Computed values

Within PBE, the (11-20) surface of Na2PdC2 (space group P-3m1) (6.7 Å film) is found to have an ionization potential of 4.0 eV.
rutile germanium dioxide(110) (space group P4₂/mnm) (15.7 Å film) was studied in revPBE+D3(BJ), where its ionization potential equals 7.6 eV.
Within PBE, Pb₆S₅Se(100) (space group C2/m) (19.2 Å film) is found to have an ionization potential of 4.3 eV.
An atomically thin sheet of HfZrS₂Se₂ (space group C2/m) (2 layers) was studied in optB86b-vdW, where its ionization potential equals 5.8 eV.